Calculated properties

Q: What does rigid-ion Morse (force field) give for Ti4CaSrBa2O12 (I4/mmm) (remark: doubtful: the cell and its end members may not have kept one structure)?
A: The alloy formation enthalpy from the P4/mmm parent compounds BaSrTi2O6 and BaCaTi2O6 is 1.692 meV per atom.